Simulation summary

## ordered CuAl₀.₇₅Ga₀.₂₅O₂ [C2/m, No. 12]
WC results
remark: doubtful: it includes the strain energy of another functional's geometry
energy of mixing ΔE_mix (reference states: CuAlO₂ and CuGaO₂, both in space group P63/mmc): 6.633 meV atom⁻¹